Calculated properties

At the r²SCAN+rVV10//rev-vdW-DF2 level, N<sub>2</sub>O(ads) → NO(ads) + N(ads) on Mo(110) at a CO precoverage of 10.7 nm⁻² (1.12 nm² surface supercell) (remark: the same calculation in rev-vdW-DF2 missed its lab check on clean surfaces' barriers; an adsorbed state may be short-lived; the barrier may be too high, as the path starts above the reactants' lowest state) shows an activation barrier from the adsorbed reactant of 0.78 eV.

At the r²SCAN+rVV10//rev-vdW-DF2 level, the reaction Ru(CH2CHCH2)2(cod)* → Ru(CH2CHCH2)(CH2CCH2)(cod)* + H* on Ru(0001) precovered with 7.5 NH per nm² (1.59 nm² cell, cod: 1,5-cyclooctadiene) (remark: the same calculation in rev-vdW-DF2 missed its lab check on clean surfaces' barriers; the layer has a lower arrangement that the search missed) shows an activation barrier from the adsorbed reactant of 0.46 eV.